Calculated properties

With DFT (r2SCAN), we obtain for WS₃ in P4/nmm (remark: doubtful: it includes the strain energy of another functional's geometry) a structural energy difference relative to the P6/mmm form of -57.31 meV/atom.